Simulation summary

clean (110) surface of tungsten, dimethylbis(methylcyclopentadienyl)hafnium adsorbed on a full inhibitor layer of aniline (bound by aniline → C6H6N* + ½ H2; 2.0 per nm²), 1.48 nm² cell by r²SCAN+rVV10 => shortest distance from the molecule's C to the surface's W 2.75 Å, height of the precursor's Hf above the undisturbed layer's top heavy atom 2.5 Å, net Bader charge of the adsorbed molecule -0.08 e